## RbFeMo2O8 (P-3m1)
r2SCAN+U results
distance to the next valence band of its spin: 0.01 eV

## CaTi2O4 (Cmcm)
r2SCAN+U results
distance to the next valence band of its spin: 0.00 eV

## Li6CuF8 (I4/mmm)
DFT-r2SCAN results
distance to the next valence band of its spin: 1.44 eV
distance to the valence top of the other spin: 0.72 eV

## Tl2Cu(SO4)2·6H2O (P21/c)
DFT-r2SCAN results
distance to the next valence band of its spin: 0.00 eV
distance to the valence top of the other spin: 0.62 eV

## Co4(C2O4)(PO4)2·2H2O (P2_1/c)
r2SCAN+U+rVV10 results
distance to the next valence band of its spin: 0.00 eV

## NaGd(NH2)4 (C2/c)
DFT-r2SCAN results
distance to the next valence band of its spin: 0.02 eV

## Gd2ZnTiO6 (P21/c)
DFT-r2SCAN results
distance to the next valence band of its spin: 0.00 eV

## Ca2CrTaO6 (C2/m)
r2SCAN+U results
distance to the next valence band of its spin: 0.17 eV